DFT results

We ran SevenNet-0 (machine-learned potential) on rhombohedral Ir4GeSi3 (space group R3, no. 146) (remark: without LO-TO splitting) and found that its highest optical phonon frequency at Γ is 272 1/cm.